Compound	Space group	Method	Mean nearest-neighbour (NN) distance of lutetium for a coordination number of 15 [Å]
YLuZr2Co2Ni2Al2	Pmm2	r2SCAN meta-GGA	3.052